First-principles data

Ni₅Fe₇ (Cmmm)
functional: r2SCAN meta-GGA
nearest-neighbour bond length d(Fe–Ni): 2.45 angstrom
Fe–Fe nearest-neighbor distance: 2.51 angstrom

USr₂Tl₂S₆ (C2/m)
functional: r2SCAN+rVV10
average Tl Bader charge: 0.62 e
average Sr Bader charge: 1.53 e
average U Bader charge: 2.18 e
average S Bader charge: -1.08 e

CeLiKO₃ (P2₁/m)
functional: r2SCAN meta-GGA
VB1–VB2 splitting: 0.00 eV

ZnMg₂Sr₂ (C2/c)
functional: r2SCAN meta-GGA
ρλ along the worst axis: 39.8 ×10⁻¹⁶ Ω m²

IrTa₈ (I4/mmm)
functional: r2SCAN meta-GGA
compression modulus: 222 GPa

GaSc₄GeN (Cmcm)
functional: r2SCAN meta-GGA
density of states at the Fermi level: 0.11 per eV per atom

Cr₂MnMgSe₆ (R3)
functional: r2SCAN meta-GGA
Vzz at the Mg nucleus: 0.28 ×10²¹ V/m²
Mg-site field-gradient asymmetry parameter: 0.00
absolute value of the nuclear quadrupole coupling constant of magnesium: 1.37 MHz
position of the highest-frequency peak in the magnesium NQR spectrum: 0.411 MHz
Vzz at the Mn nucleus: -0.03 ×10²¹ V/m²

SrFeCmHfO₆ (F4̄3m)
functional: r2SCAN+U
convex hull distance ΔE_hull: 177 meV/atom
density ρ: 8.59 g/cm3
total magnetization: 0.00 μB per formula unit
E_form (SOC): -3.039 eV per atom

Ga₂MgTe₄ (P4̄2m)
functional: r2SCAN+SOC
spin splitting of the valence band: 6 meV
spin-splitting parameter α of the valence band: 0.25 eV Å
spin-splitting energy ΔE (CB): 0.00 meV
conduction-band spin-splitting constant α: 0.30 eV Å

YMn2Ga5 (I4/mmm)
functional: r2SCAN meta-GGA
ρλ along the worst axis: 37.6 ×10⁻¹⁶ Ω m²

Th₃LaAs₄ (Cmmm)
functional: r2SCAN+rVV10
D(EF) with spin-orbit interaction: 0.52 per eV per atom

K₃SeBrF₆ (P4/mbm)
functional: r2SCAN meta-GGA
me* (∥ ab): 7.2 m_0
electron effective mass me* along the c direction: 1.3 m_0

Nb₂PaCaO₈ (I4̄)
functional: r2SCAN meta-GGA
Vzz at the Ca nucleus: -0.52 ×10²¹ V/m²
Ca-site field-gradient asymmetry parameter: 0.00
absolute value of the nuclear quadrupole coupling constant of calcium: 0.512 MHz
position of the highest-frequency peak in the calcium NQR spectrum: 0.110 MHz

Sn₂Au₉La (R3̄m)
functional: r2SCAN meta-GGA
ΔEf: -0.22 eV per atom

CaSr₃O₄ (Cmmm)
functional: r2SCAN meta-GGA
VB1–VB2 splitting: 0.00 eV

NpNaKO₃ (P2₁/m)
functional: r2SCAN meta-GGA
ΔEf: -2.59 eV per atom

HoBaIO₆ (P312)
functional: HSE06 hybrid DFT
remark: 4f levels left out
calculated band gap Eg: 4.13 eV

InPt₆Ba₂Si (C2/m)
functional: r2SCAN meta-GGA
perceptual lightness L*: 77
CIELAB a* (+ red, − green): 0.00
CIELAB b*: -1
chroma in the CIE L*a*b* colour space: 1

Co₂Nb₂Mg (P4/mbm)
functional: r2SCAN meta-GGA
fractional change in magnetic moment per fractional change in volume: 3.55
bulk modulus under hydrostatic loading: 146 GPa

Ba3Au4Bi2 (C2/m)
functional: r2SCAN+rVV10
imaginary part of the interband dielectric function at 0.5 eV: 22
imaginary part of the interband dielectric function at 0.75 eV: 14
imaginary part of the interband dielectric function at 1 eV: 10
imaginary part of the interband dielectric function at 1.25 eV: 9.6
imaginary part of the interband dielectric function at 1.5 eV: 11
imaginary part of the interband dielectric function at 2 eV: 16

CrMnBr₆ (C2/m)
functional: r2SCAN+U+rVV10
ρλ along the worst axis: 86.1 ×10⁻¹⁶ Ω m²
spin polarisation of the current: 100 %

Cu2PuS3 (P21/m)
functional: r2SCAN+rVV10
occupied S 3p band center relative to the Fermi level: -3.60 eV

barium fluoride phosphate (P6₃/m)
functional: r2SCAN meta-GGA
mean atoms-in-molecules (AIM) basin volume for Ba: 24.3 Å^3
mean atoms-in-molecules (AIM) basin volume for P: 2.8 Å^3
mean atoms-in-molecules (AIM) basin volume for O: 16.6 Å^3
mean atoms-in-molecules (AIM) basin volume for F: 19.0 Å^3

In₂Pd₃Sc (P4/mmm)
functional: r2SCAN meta-GGA
absolute value of the nuclear quadrupole coupling constant of indium: 70.3 MHz
position of the highest-frequency peak in the indium NQR spectrum: 11.7 MHz

Bi₃BS₆ (Cmc2₁)
functional: HSE06 hybrid DFT
calculated band gap Eg: 1.96 eV

Ca₂TlNaO₄ (Imma)
functional: r2SCAN meta-GGA
DOS effective mass md* of the conduction band: 0.34 m_0
Nc at 300 K: 5e+18 per cm³
energy offset of the second conduction band from the first: 1.51 eV
effective hole mass: 1.4 m_0
m*_DOS,h: 2.4 m_0
effective density of states in the valence band at 300 K: 9.1e+19 per cm³

Pb₃Na₂Br₈ (C2/m)
functional: r2SCAN shifted to the HSE06 gap+SOC
refractive index extrapolated to infinite wavelength: 2.09
high-frequency dielectric constant ε∞: 4.36
refractive index n (λ = 589 nm): 2.21
birefringence Δn at long wavelengths: 0.007
birefringence at a wavelength of 589 nm: 0.011
Abbe's number: 12

SrMgRhGe2 (I-4m2)
functional: r2SCAN meta-GGA
abs. cross section per particle volume (small sphere in water, 400–700 nm): 18 μm²/μm³
abs. cross section per particle volume (small sphere in water, 700–1350 nm): 11 μm²/μm³

Y₂CSb (R3̄m), 121Sb Mössbauer spectrum
functional: r2SCAN meta-GGA
Sb Mössbauer shift δ (w.r.t. InSb): -0.35 mm/s
Sb Mössbauer quadrupole coupling constant e²qQ: 14.48 mm/s
Vzz at the Sb nucleus: -33.0 ×10²¹ V/m²
Sb-site field-gradient asymmetry parameter: 0.00

Np₃ScLi₄S₈ (R3̄m)
functional: r2SCAN meta-GGA
nearest-neighbour bond length d(Sc–S): 2.64 angstrom
nearest-neighbour bond length d(Li–S): 2.71 angstrom
nearest-neighbour bond length d(Np–S): 2.77 angstrom

Cu₅CsSe₃ (Pmma)
functional: r2SCAN meta-GGA
average Cs Bader charge: 0.81 e
average Cu Bader charge: 0.29 e
average Se Bader charge: -0.76 e

SnHgCl₄ (C2/c)
functional: r2SCAN+rVV10
m*_DOS,h: 6.1 m_0
effective density of states in the valence band at 300 K: 3.7e+20 per cm³
VB1–VB2 splitting: 0.29 eV